According to PET-MAD-S 1.6+D3(BJ) (machine-learned potential), rhombohedral Mg2AsBr (R3m, rhombohedral) has an energy of formation of -0.97 eV per atom.